| crystal | symmetry | method | density [g/cm³] | energy above competing phases [meV/atom] | cohesive energy [eV/atom] | states at Fermi level [per eV per atom] |
|---|---|---|---|---|---|---|
| Bi2Zn2Mn3In4Te8 | P-3m1 | r2SCAN+rVV10 | 5.90 | 93 | 2.95 | 0.04 |